We ran rSCAN on trigonal ZnMnSr2O2SeS (space group P3m1) (1 + 1 superlattice) and found that its largest spin moment on one atom is 4.269 μB.
We ran WC on hexagonal gadolinia (space group P-3m1) and found that its largest spin moment on one atom is 6.884 μB.
When a sheet of NpO2F2 (two layers, parallel, O over O) is calculated with HSE03, the largest spin moment on one atom is 1.121 μB.
We ran r²SCAN on triclinic Mo2MnMgO8 (space group P-1) (2 + 2 superlattice) (remark: not the ground state) and found that its largest spin moment on one atom is 4.369 μB.